Calculated properties

crystal	symmetry	case	functional	remark	volume [Å³/atom]
NiFe2Se4	C2/m	under biaxial strain of -1.5% in the (001) plane	r2SCAN meta-GGA	doubtful	17.4
BaAl2Hf2O8	P-3	-	SevenNet-l3i5 (machine-learned potential)	-	18.1
Pt2PbGa2	P6_3/mmc	-	DFT-LDA	-	18.6
La3TiAl2O9	P-3m1	-	MACE-MPA-0 (machine-learned potential)	-	11.5
GaAl4BP6	Cm	+2% uniaxial deformation along [010]	r2SCAN meta-GGA	-	19.1
YCr2AlO6	R3	-	r2SCAN meta-GGA	-	10.4
MgLa2SnO6	R-3	-	SevenNet-l3i5 (machine-learned potential)	-	13.3
MgHg2Zn3Te6	P3m1	-	r2SCAN meta-GGA	-	31.7